With GGA-PBE, we obtain for neutral carbon at an interstitial site in TiWAl6 (P4/mmm, no. 123) (calculated in a cell of 32 atoms) a density of states N(E) averaged over approximately EF ± 0.4 eV of 0.335 states/eV per atom. With GGA-PBEsol, we obtain for AlInGa2S6 (R3, no. 146) a hole conductivity effective mass (directional harmonic mean) of 0.606 m0, a Voigt–Reuss–Hill shear modulus of 34.67 GPa, a Young's modulus (Voigt–Reuss–Hill average) of 92.68 GPa, a highest Γ-point phonon frequency of the simulation cell of 377.0 1/cm, an enthalpy of mixing ΔH_mix from the R3c end members InGaS3 and AlGaS3 of 1.581 meV atom⁻¹ and a Poisson's ratio (Hill) of 0.337. Calculations on Ge2Sb2Se5 (P-3m1, no. 164) with r²SCAN yield a hole conductivity effective mass (directional harmonic mean) of 0.190 m0. With GGA-PBE, we obtain for ZrGeSi2N4O2 (P1, no. 1) (remark: doubtful: it includes the strain energy of another functional's geometry) an enthalpy of mixing ΔH_mix from the Cm end members GeSiN2O and ZrSiN2O of 23.88 meV atom⁻¹.